Simulation summary

We ran r2SCAN+rVV10 on dysprosium bromide (DyBr3) (C2/m, no. 12) and found that its hole density-of-states effective mass is 2.8 m_0, its effective valence band density of states (300 K) is 1.2e+20 cm⁻³ and its energy separation between the two highest valence bands is 0.13 eV.
When (NH4)2Zn5(HPO3)6·4H2O (P-1, no. 2) is calculated with r2SCAN+rVV10, the hole density-of-states effective mass is 13 m_0, the effective valence band density of states (300 K) is 1.2e+21 cm⁻³ and the energy separation between the two highest valence bands is 0.00 eV.
When GeAsP (P21) is calculated with r2SCAN+rVV10, the hole density-of-states effective mass is 0.94 m_0, the effective valence band density of states (300 K) is 2.3e+19 cm⁻³ and the energy separation between the two highest valence bands is 0.50 eV.
We ran r2SCAN+rVV10 on CuAu2InO6 (C2/c, no. 15) and found that its hole density-of-states effective mass is 6.3 m_0, its effective valence band density of states (300 K) is 3.9e+20 cm⁻³ and its energy separation between the two highest valence bands is 0.00 eV.
When CsHg5Cl11 (C2/m) is calculated with r2SCAN+rVV10, the hole density-of-states effective mass is 6.4 m_0, the effective valence band density of states (300 K) is 4e+20 cm⁻³ and the energy separation between the two highest valence bands is 0.01 eV.
When In(NH3)(NH2)F2 (P21/c) is calculated with r2SCAN+rVV10, the hole density-of-states effective mass is 4.1 m_0, the effective valence band density of states (300 K) is 2.1e+20 cm⁻³ and the energy separation between the two highest valence bands is 0.22 eV.
When InIrCl6 (C2, no. 5) is calculated with r2SCAN+rVV10, the hole density-of-states effective mass is 6.0 m_0, the effective valence band density of states (300 K) is 3.7e+20 cm⁻³ and the energy separation between the two highest valence bands is 0.10 eV.
We ran r2SCAN+rVV10 on Ca(O2)Cl2 (C2/m) and found that its hole density-of-states effective mass is 21 m_0, its effective valence band density of states (300 K) is 2.4e+21 cm⁻³ and its spacing between the uppermost valence band and the next one of like spin is 0.00 eV.
We ran r2SCAN+rVV10 on NbRhS4 (Pmn21) and found that its hole density-of-states effective mass is 4.3 m_0, its effective valence band density of states (300 K) is 2.3e+20 cm⁻³ and its energy separation between the two highest valence bands is 0.00 eV.
When MnSnOCl2 (Cmcm) is calculated with r2SCAN+U+rVV10, the hole density-of-states effective mass is 5.3 m_0, the effective valence band density of states (300 K) is 3.1e+20 cm⁻³ and the spacing between the uppermost valence band and the next one of like spin is 0.00 eV.
When InCrSe3 (Cmc21) is calculated with r2SCAN+rVV10, the hole density-of-states effective mass is 0.72 m_0, the effective valence band density of states (300 K) is 1.5e+19 cm⁻³ and the spacing between the uppermost valence band and the next one of like spin is 0.27 eV.
When NaTc12Br25 (P-1, no. 2) is calculated with r2SCAN+rVV10, the hole density-of-states effective mass is 5.8 m_0, the effective valence band density of states (300 K) is 3.5e+20 cm⁻³ and the energy separation between the two highest valence bands is 0.05 eV.